[r2SCAN] triclinic RbFe3O5 (P-1): highest magnetic moment on any atom = 3.88 Bohr magnetons, magnetization = 0.00 T, lowest energy among non-FM spin configurations, referenced to FM = -108 meV per magnetic atom